First-principles data

With vdW-DF, we obtain for NbCr2Ga (space group Ama2) (remark: doubtful: it includes the strain energy of another functional's geometry) an energy of mixing from Cr3Ga and Nb3Ga in the Pm-3n structure of 59.62 meV/atom.

With vdW-DF, we obtain for Nb3Cr3Ga2 (space group R32) (remark: doubtful: it includes the strain energy of another functional's geometry) an energy of mixing from Cr3Ga and Nb3Ga in the Pm-3n structure of 58.62 meV/atom.